Computed values

GGA-PBEsol predicts that a Li atom occupying an Ag lattice site in Ca2AgAl7 (P4mm, No. 99) (substitution level 1/4) has a substitutional energy of 0.65 eV.
PET-MAD-S 1.6+D3(BJ) (machine-learned potential) predicts that a Bi atom occupying a Te lattice site (next to 1 Hg and 3 Zn) in HgZn3SeTe3 (P3m1, No. 156) (substitution level 1/12) has a substitutional energy of 1.68 eV.
HSE06 gives a Se atom occupying a S lattice site (next to 1 Ag and 3 Ni) in Ni6AgS8 (R-3, No. 148) (substitution level 1/16) (remark: doubtful: it includes the strain energy of another functional's geometry) a substitutional energy of 0.17 eV.
MACE-MPA-0 (machine-learned potential) predicts that Ga substituting for Fe in Heusler FeCo2Ge (Fm-3m) (1 in 8) has a substitutional energy of -0.13 eV.
GGA-PBEsol predicts that a Te atom occupying a P lattice site in pyrite PtP2 (substitution level 1/32) has a substitutional energy of 2.38 eV.
MS-PBEl predicts that a Ta atom occupying a Nb lattice site (site 3 of 3) in Nb5V (C2/m, No. 12) (substitution level 1/20) (remark: doubtful: it includes the strain energy of another functional's geometry) has a substitutional energy of -0.01 eV.
HSE06 predicts that a vanadium atom occupying a Hf lattice site (site 2 of 2) in Hf2ZrTi3N6 (P3m1, No. 156) (substitution level 1/8) (remark: doubtful: it includes the strain energy of another functional's geometry) has a substitutional energy of 1.40 eV.
HSE06+D3(BJ) gives an O atom occupying a F lattice site (next to 1 Au) in CuAuF5 (C2/c, No. 15) (substitution level 1/20) (remark: doubtful: it includes the strain energy of another functional's geometry) a substitutional energy of 3.01 eV.
vdW-DF2 predicts that a Bi atom occupying a Sb lattice site (site 2 of 3) in GeSb3Se6 (P1, No. 1) (substitution level 1/9) (remark: doubtful: it includes the strain energy of another functional's geometry) has a substitutional energy of 0.49 eV.
r²SCAN gives Cu substituting for Co in CoAg2Al2 (R3m) (1 in 7) a substitutional energy of -0.11 eV.
PET-OMat-S (machine-learned potential) predicts that a Zr atom occupying a Hf lattice site in HfTiInAl (P4mm, No. 99) (substitution level 1/8) has a substitutional energy of -0.24 eV.
r²SCAN predicts that a S atom occupying a Se lattice site (site 2 of 2) in La4SbSe3 (Pmmm, No. 47) (substitution level 1/12) has a substitutional energy of -0.20 eV.
r²SCAN+SOC predicts that an Au atom occupying a Cu lattice site in Ir4Cu (I4/m, No. 87) (substitution level 1/8) (remark: doubtful: it includes the strain energy of another functional's geometry) has a substitutional energy of 1.05 eV.
GGA-PBEsol predicts that a Na atom occupying a Sr lattice site in CsSrCO3F (Amm2, No. 38) (substitution level 1/4) (remark: doubtful: it relaxed to a cell whose proportions differ from the given one's by over 8%) has a substitutional energy of 4.88 eV.
BEEF-vdW gives a Si atom occupying an Al lattice site (site 2 of 2) in InAlO3 (R3, No. 146) (substitution level 1/8) a substitutional energy of 2.17 eV.
PET-OMat-S (machine-learned potential) gives Al substituting for Ga (5-fold site) in PuGa6 (P4/nbm) (1 in 24) (remark: not the ground state) a substitutional energy of 0.14 eV.
r²SCAN predicts that an As atom occupying a Se lattice site in a sheet of HgTeSe2 (substitution level 1/24) has a substitutional energy of 0.95 eV.
r²SCAN gives a S atom occupying a N lattice site in Mn3SnN (Pm-3m, No. 221) (substitution level 1/7) (remark: doubtful) a substitutional energy of 0.36 eV.
GGA-PBEsol predicts that a Te atom occupying an As lattice site in In4PAsSb2 (P3m1, No. 156) (substitution level 1/4) has a substitutional energy of 0.23 eV.
GGA-PBEsol gives a P atom occupying a Ge lattice site (next to 2 Ge and 2 Si) in Sn2SiGe3 (Pmm2, No. 25) (substitution level 1/12) (remark: doubtful) a substitutional energy of 0.35 eV.
AM05 predicts that As substituting for Si in Mg2SiO4 (P-3m1) (1 in 6) (remark: doubtful: it includes the strain energy of another functional's geometry) has a substitutional energy of 6.26 eV.
HSE06 predicts that a B atom occupying an O lattice site in La5Si3O (P6_3/mcm, No. 193) (substitution level 1/4) has a substitutional energy of 6.78 eV.
GGA-PBEsol predicts that Ru substituting for Cr in CrIr3 (Pm-3m) (1 in 8) (remark: doubtful) has a substitutional energy of 0.94 eV.
r²SCAN+SOC predicts that As at a substitutional site in Ir (I4/mmm, No. 139) (substitution level 1/36) has a substitutional energy of 1.52 eV.
vdW-DF3-opt1 gives a Sn atom occupying a Ti lattice site in ZrTi2H4 (Fd-3m, No. 227) (substitution level 1/16) (remark: doubtful: it includes the strain energy of another functional's geometry) a substitutional energy of -0.73 eV.
r²SCAN+SOC predicts that a Ga atom occupying an Al lattice site (next to 3 Al, 8 Ru and 3 Ti) in Ti2Ru4PtAl3 (Cm, No. 8) (substitution level 1/9) (remark: doubtful: it includes the strain energy of another functional's geometry) has a substitutional energy of 0.70 eV.
GGA-PBEsol gives Cd substituting for Zn in Zn4SnGeO8 (I-4m2) (1 in 8) a substitutional energy of 1.07 eV.
r²SCAN+rVV10 gives Co substituting for Pd in PdCuAl2 (Fm-3m) (1 in 8) a substitutional energy of 0.89 eV.
GGA-PBEsol gives a Zr atom occupying a Ba lattice site in Ba2CuO3 (Immm, No. 71) (substitution level 1/10) a substitutional energy of -1.79 eV.
r²SCAN predicts that a Co atom occupying an Ir lattice site in Y4IrIn (F-43m, No. 216) (substitution level 1/4) has a substitutional energy of 2.24 eV.
HSE06 predicts that a Zn atom occupying an Al lattice site (7-fold site) in LaAl3Ge2 (P6_3/mmc, No. 194) (substitution level 1/18) has a substitutional energy of 0.00 eV.
r²SCAN+SOC predicts that a Te atom occupying an As lattice site (site 1 of 2) in Ga4As3Bi (C2, No. 5) (substitution level 1/18) (remark: doubtful: it includes the strain energy of another functional's geometry) has a substitutional energy of 0.62 eV.